DFT results

Within HSE06 + spin-orbit coupling, In0.375Ga0.625As0.8125Sb0.1875/Al0.375Ga0.625As0.5Sb0.5 on InP(001) is found to have an electron barrier from the first layer into the second of 0.708 eV, a hole barrier from the first layer into the second of -0.00959 eV, a computed first layer's gap of 0.505 eV and a computed second layer's gap of 1.20 eV. Within r²SCAN+rVV10 with HSE06 band edges, P2$_{1}$3 RuGe(100) with a P2$_{1}$3 PtAl(100) overlayer (remark: this method failed a lab check: a barrier's change between two metals on one substrate) is found to have an electron barrier of 0.322 eV and a hole barrier of 0.228 eV. Within r²SCAN with HSE06 band edges, BaHf/ZrO$_{2}$ (remark: a learned potential made the glass; doubtful) is found to have a hole barrier of 4.38 eV. Within r²SCAN+rVV10 with HSE06 band edges, Fm$\bar{3}$m NaF(100) with a Pm$\bar{3}$n Nb$_{3}$Ge(100) overlayer (remark: this method failed a lab check: a barrier's change between two metals on one substrate) is found to have an electron barrier of 2.44 eV and a hole barrier of 6.40 eV. Within r2SCAN, Ba on Cd2SeTe(001) is found to have an interface energy of -4.68 J/m². P6/mmm ScB2(11-20) on Fm-3m MgS(100) was studied in r²SCAN+rVV10, where its shortest distance across equals 2.47 Å and its interface dipole equals -0.177 eV. the InGaSb (18.75% In)/In$_{0.0625}$Al$_{0.875}$Ga$_{0.0625}$As$_{0.0625}$Sb$_{0.9375}$ interface, coherently strained to (001)-oriented GaSb was studied in HSE06 + spin-orbit coupling, where its electron barrier from the first layer into the second equals 0.537 eV, its hole barrier from the first layer into the second equals 0.472 eV, its computed first layer's gap equals 0.425 eV and its computed second layer's gap equals 1.43 eV. ordered Hf$_{0.2}$Zr$_{0.8}$Ta$_{0.4}$Nb$_{0.6}$Al$_{6}$ (I4mm) was studied in PBEsol, where its net moment equals 0.00 μB/atom. Within r²SCAN+rVV10 with HSE06 band edges, a film of R$\bar{3}$c Fe$_{2}$O$_{3}$(0001) on R$\bar{3}$ MgTiO$_{3}$(0001) is found to have a valence offset (film less substrate) of 1.43 eV and a conduction offset (film less substrate) of -0.394 eV. Within r²SCAN+rVV10 with HSE06 band edges, MoTeS/MoSSe bilayer is found to have an electron barrier from the lower sheet into the upper of -1.04 eV. Within r²SCAN+rVV10, the I4/mcm Mo$_{2}$B(101)/P4$_{2}$/mnm Ti$_{2}$N(110) interface is found to have a work of separation of 4.53 J/m², a shortest distance across of 2.26 Å and a contact potential of 0.702 eV. Within r2SCAN, a (100)-oriented surface of Ga$_{5}$Mn$_{2}$ (P4/mbm) is found to have a surface energy of 1.03 J/m2. F-43m GaSb(110) on Fm-3m GeTe(110) was studied in r²SCAN+rVV10, where its work of separation equals 0.808 J/m², its shortest distance across equals 2.74 Å and its interface dipole equals -0.0603 eV. CdSe/InP on CdS0.5625Se0.4375(110) was studied in HSE06 + spin-orbit coupling (remark: this method failed a lab check: barrier for electrons), where its electron barrier from the first layer into the second equals 0.145 eV. the Fm$\bar{3}$m BaTe(100)/P2$_{1}$/c Ba$_{3}$As$_{14}$(001) interface was studied in r²SCAN+rVV10, where its work of separation equals 0.260 J/m², its shortest distance across equals 3.22 Å and its interface dipole equals -0.306 eV. the P4$_{2}$/mnm TiO$_{2}$(110)/F$\bar{4}$3m BN(110) interface was studied in r²SCAN+rVV10, where its work of separation equals 0.377 J/m², its shortest distance across equals 1.51 Å and its interface dipole equals -0.848 eV. Within r²SCAN+rVV10 with HSE06 band edges, F$\bar{4}$3m ZnS(100) with a Pnnm CrB$_{4}$(101) overlayer (remark: this method failed a lab check: a barrier's change between two metals on one substrate) is found to have an electron barrier of 2.19 eV and a hole barrier of 1.21 eV. Within r²SCAN+rVV10, the F$\bar{4}$3m AlAs(111)A/P6$_{3}$/mmc InSe(0001) interface is found to have a work of separation of 0.418 J/m², a shortest distance across of 2.83 Å and an interface dipole of 0.444 eV. the AlGaN (62.5% Al)/AlGaN (75% Al) interface, coherently strained to (0001)-oriented In$_{0.0625}$Ga$_{0.9375}$N was studied in HSE06 + spin-orbit coupling, where its electron barrier from the first layer into the second equals 0.161 eV, its computed first layer's gap equals 4.18 eV and its computed second layer's gap equals 4.41 eV. the Fd$\bar{3}$m LaRu$_{2}$(110)/F$\bar{4}$3m ZnS(110) interface was studied in r²SCAN+rVV10, where its shortest distance across equals 2.35 Å and its interface dipole equals -1.10 eV. Cr$_{7}$Zn$_{2}$Se$_{3}$S$_{6}$ (P$\bar{3}$1m) was studied in r²SCAN+U, where its density equals 4.90 g/cm³, its energy above competing phases equals 113 meV/atom and its states at Fermi level equals 0.37 per eV per atom. Within r²SCAN+rVV10 with HSE06 band edges, a film of P2$_{1}$/c NdPO$_{4}$(011) on I4$_{1}$/amd SrCu$_{2}$O$_{2}$(101) (remark: 4f levels left out) is found to have a valence offset (film less substrate) of -3.80 eV and a conduction offset (film less substrate) of 0.620 eV. W$_{4}$V$_{4}$Ti$_{3}$ScB$_{8}$C$_{4}$ (Pmm2) was studied in r2SCAN, where its bulk modulus equals 285 GPa. Within r²SCAN+rVV10, the Fm$\bar{3}$m Au(111)/R$\bar{3}$m B$_{6}$P(0001) interface is found to have a shortest distance across of 2.12 Å and an interface dipole of -0.183 eV. the C222$_{1}$ BaNb$_{2}$O$_{6}$(010)/I4$_{1}$/amd TiO$_{2}$(101) interface was studied in r²SCAN+rVV10, where its work of separation equals 0.890 J/m², its shortest distance across equals 1.92 Å and its interface dipole equals -1.00 eV. Within r²SCAN+rVV10 with HSE06 band edges, a film of Pna2$_{1}$ CdP$_{2}$(100) on C222$_{1}$ Y$_{3}$TaO$_{7}$(010) is found to have a valence offset (film less substrate) of 2.06 eV and a conduction offset (film less substrate) of -0.885 eV. Within HSE06 + spin-orbit coupling, the InAsSb (6.25% Sb)/In$_{0.1875}$Al$_{0.8125}$As$_{0.5}$Sb$_{0.5}$ interface, coherently strained to (001)-oriented InAs is found to have an electron barrier from the first layer into the second of 1.17 eV, a hole barrier from the first layer into the second of 0.0444 eV, a computed first layer's gap of 0.212 eV and a computed second layer's gap of 1.43 eV. Within r²SCAN+rVV10, P63/mmc MnSb(10-10) on Pm-3m BaZrO3(110) is found to have a shortest distance across of 2.19 Å and an interface dipole of 1.54 eV. the InGaN (25% In)/AlGaN (56.25% Al) interface, coherently strained to (10$\bar{1}$0)-oriented GaN was studied in HSE06 + spin-orbit coupling, where its electron barrier from the first layer into the second equals 1.14 eV, its computed first layer's gap equals 2.43 eV and its computed second layer's gap equals 4.12 eV. Within HSE06 + spin-orbit coupling, the AlGaN (18.75% Al)/AlGaN (56.25% Al) interface, coherently strained to (0001)-oriented AlN (remark: this method failed a lab check: barrier for holes) is found to have a hole barrier from the first layer into the second of 0.378 eV. Within r²SCAN+rVV10, P6/mmm NbAu2(11-20) on I4/mmm Ba2ZrO4(001) (remark: this method failed a lab check: work of separation) is found to have a work of separation of 1.44 J/m². Fm-3m HfC(100) on P4/mmm NbRu(110), fit 2 was studied in r²SCAN+rVV10, where its work of separation equals 3.83 J/m², its shortest distance across equals 2.10 Å and its contact potential equals -0.220 eV.